| crystal | symmetry | method | volume [Å³/atom] |
|---|---|---|---|
| Ni3Nb2O8 | C2/c | PBE+U | 11.3 |